First-principles data

formula	system	theory	remark	result
amorphous In-Ga-Zn-O (In:Ga:Zn = 3:1:2)	O atom (neighbours In at 2.05 Å (which has 5 O), In at 2.08 Å (5 O), In at 2.20 Å (6 O); 2.98 Å from the defect) at an O vacancy (charge +2; the missing O was bonded to 1 In, 1 Ga and 2 Zn; nearest metals Zn at 2.0 Å, Zn at 2.3 Å, In at 2.6 Å, Ga at 2.6 Å and In at 3.3 Å), 1 eV broadening, energy scale calibrated to ZnO's measured peak	r²SCAN with half a core hole	not checked against measurements; a learned potential made the glass	O K-edge XAS peak cross-section (1st of 5 peaks) 0.84 Mb; O K-edge absorption cross section at the 2nd of 5 peaks 0.88 Mb; O K-edge absorption cross section at the 3rd of 5 peaks 0.69 Mb; O K-edge absorption cross section at the 4th of 5 peaks 0.76 Mb; O K-edge absorption cross section at the 5th of 5 peaks 0.48 Mb
amorphous InGaZnO4 of low density (5.53 g/cm³)	O atom (neighbours Ga at 1.84 Å (which has 4 O), Ga at 1.84 Å (4 O), Zn at 1.93 Å (4 O)), defect-free, quenched sample 3, 1 eV broadening, energy scale calibrated to ZnO's measured peak	r²SCAN with half a core hole	not checked against measurements; a learned potential made the glass	O K-edge XAS peak cross-section (1st of 4 peaks) 1.26 Mb; O K-edge absorption cross section at the 2nd of 4 peaks 1.00 Mb; O K-edge absorption cross section at the 3rd of 4 peaks 0.66 Mb; O K-edge absorption cross section at the 4th of 4 peaks 0.54 Mb
amorphous In-Ga-Zn-O (In:Ga:Zn = 1:3:6)	O atom (neighbours Zn at 1.93 Å (which has 4 O), Zn at 1.96 Å (4 O), Zn at 2.03 Å (5 O), In at 2.21 Å (5 O)), defect-free, quenched sample 3, 1 eV broadening, energy scale calibrated to ZnO's measured peak	LAK with a full core hole on r²SCAN geometries	not checked against measurements; a learned potential made the glass	O K-edge XAS peak cross-section (1st of 3 peaks) 0.96 Mb; O K-edge absorption cross section at the 2nd of 3 peaks 0.69 Mb; O K-edge absorption cross section at the 3rd of 3 peaks 0.58 Mb
amorphous In-Ga-Zn-O (In:Ga:Zn = 1:1:4)	O atom (neighbours Ga at 1.82 Å (which has 4 O), Zn at 1.98 Å (4 O), Zn at 2.04 Å (4 O), Zn at 2.13 Å (5 O)), defect-free, quenched sample 3, 1 eV broadening, energy scale calibrated to ZnO's measured peak	LAK with a full core hole on r²SCAN geometries	not checked against measurements; a learned potential made the glass	O K-edge XAS peak cross-section (1st of 2 peaks) 1.08 Mb; O K-edge absorption cross section at the 2nd of 2 peaks 0.86 Mb
amorphous In-Ga-Zn-O (In:Ga:Zn = 4:1:1)	O atom (neighbours In at 2.02 Å (which has 5 O), In at 2.06 Å (6 O), In at 2.20 Å (6 O)), defect-free, quenched sample 1, 1 eV broadening, energy scale calibrated to ZnO's measured peak	r²SCAN with a full core hole	not checked against measurements; a learned potential made the glass	O K-edge XAS peak cross-section (1st of 2 peaks) 0.81 Mb; O K-edge absorption cross section at the 2nd of 2 peaks 0.77 Mb
a-InZnO (In:Zn = 1:3)	O atom (neighbours Zn at 1.90 Å (which has 4 O), Zn at 1.98 Å (4 O), In at 2.13 Å (5 O), In at 2.57 Å (6 O)), defect-free, quenched sample 3, 1 eV broadening, energy scale calibrated to ZnO's measured peak	r²SCAN with half a core hole	not checked against measurements; a learned potential made the glass	O K-edge XAS peak cross-section (1st of 2 peaks) 1.13 Mb; O K-edge absorption cross section at the 2nd of 2 peaks 0.59 Mb
amorphous In-Ga oxide (In:Ga = 3:1)	O atom (neighbours Ga at 1.84 Å (which has 4 O), Ga at 1.87 Å (5 O), In at 2.22 Å (6 O)), defect-free, quenched sample 4, 1 eV broadening, energy scale calibrated to ZnO's measured peak	r²SCAN with a full core hole	not checked against measurements; a learned potential made the glass	O K-edge XAS peak cross-section (1st of 3 peaks) 0.97 Mb; O K-edge absorption cross section at the 2nd of 3 peaks 0.94 Mb; O K-edge absorption cross section at the 3rd of 3 peaks 0.80 Mb
amorphous In-Ga-Zn oxide (In:Ga:Zn = 3:1:1)	O atom (neighbours In at 2.08 Å (which has 5 O), In at 2.11 Å (6 O), In at 2.16 Å (5 O)), defect-free, quenched sample 3, 1 eV broadening, energy scale calibrated to ZnO's measured peak	r²SCAN with a full core hole	not checked against measurements; a learned potential made the glass	O K-edge XAS peak cross-section (1st of 3 peaks) 0.96 Mb; O K-edge absorption cross section at the 2nd of 3 peaks 1.02 Mb; O K-edge absorption cross section at the 3rd of 3 peaks 0.37 Mb